We ran r²SCAN on P on In's site next to P on In's site in zinc-blende InP (F-43m) (charge 0) and found that its q<sub>Bader</sub>(P) for one atom 0.9 Å from the defect center is -0.39 e, its q<sub>Bader</sub>(P) for one atom 1.8 Å from the defect center is -0.10 e, its q<sub>Bader</sub>(P) for one atom 2.6 Å from the defect center is -0.58 e, its P QTAIM charge (single atom, 3.0 Å from the defect centre, lower-valued of 2 site types there) is -0.72 e, its Bader charge on a single P atom at 3.0 Å from the defect centre, the higher of 2 distinct values there is 0.09 e and its q<sub>Bader</sub>(In) for one atom 3.1 Å from the defect center is 0.81 e. We ran r²SCAN on N on P's site next to a vacancy of P in zinc-blende GaP (F-43m) (charge -1, atom: P with 4 Ga at 2.34 to 2.44 Å, 3.8 Å from the defect) and found that its P Bader charge q (ground state) is -0.81 e and its Δq<sub>Bader</sub>(P) relative to the pristine bulk is -0.01 e. When a pair made of a fluorine-for-sulfur substitution and a phosphorus-for-sulfur substitution (F<sub>S</sub>–P<sub>S</sub>) in 2H-molybdenum disulfide (2H polytype, at the measured lattice, charge 0, atom: P with 3 Mo at 2.41 to 2.44 Å and 1 S at 3.12 Å, part of the defect) is calculated with r²SCAN, the P Bader charge q (ground state) is -0.41 e. When interstitial P in amorphous Ru<sub>46</sub>W<sub>28</sub>N<sub>26</sub> (relaxed from the largest voids, mean over sites) is calculated with r²SCAN (remark: a learned potential made the glass), the net atomic charge of P from Bader analysis, saddle point of the easiest hop is -0.02 e, the volume of the Bader basin of P at the easiest hop's saddle is 13.8 Å³, the magnetic moment of P at the easiest hop's saddle is 0 Bohr magnetons and the closest-atom distance from P at the transition state of the lowest-barrier diffusion hop is 2.12 Å. When migration of the phosphorus interstitial in WSi<sub>2</sub> (tungsten disilicide) (I4/mmm) (on the way P takes a site of Si and pushes that atom out, at the highest saddle for diffusion in three dimensions, P next to 2 Si and 3 W) is calculated with r²SCAN, the P Bader charge is -1.57 e and the Bader atomic volume of phosphorus is 15.1 Å³. When migration of the phosphorus interstitial in W (tungsten) (Pm-3n) (at the highest saddle for diffusion in three dimensions, P next to 5 W) is calculated with r²SCAN, the P Bader charge is -0.98 e and the Bader atomic volume of phosphorus is 13.2 Å³. When P trapped at a vacancy of Co in CoSi<sub>2</sub> (cobalt disilicide) (Fm-3m) (P next to 8 Si) is calculated with r²SCAN, the P Bader charge is -1.66 e and the Bader atomic volume of phosphorus is 19.2 Å³. When interstitial P in amorphous Ti<sub>38</sub>B<sub>25</sub>N<sub>37</sub> (relaxed from the largest voids, mean over sites) is calculated with r²SCAN (remark: a learned potential made the glass), the net Bader charge on P in the relaxed resting position is -0.65 e, the QTAIM atomic volume of P at the equilibrium position is 17.6 Å³, the atomic magnetic moment of P at a local energy minimum is 0 Bohr magnetons and the d<sub>NN</sub> of P at its relaxed site is 1.85 Å.